Computed values

1. α-cristobalite SiO2(101) with 4.9 single silanols per nm², surface O atom (bonded to H and Si, and to Hf of the adsorbate; 0.1 Å below the adsorbate-free surface's top heavy atom) beside the adsorbed product of the step O-Hf(NEtMe)3* + H → O-Hf(NEtMe)2* + HNEtMe (earlier: Hf(NEtMe)4 binds at O-H and loses NEtMe as HNEtMe), coverage 0.61 per nm²: r²SCAN on r²SCAN+rVV10 geometries (remark: the product may have lower forms; less sure, as electrons probably drifted into a level that the hole pulls down) Bader charge of O with the core hole (hole charge included) -1.19 e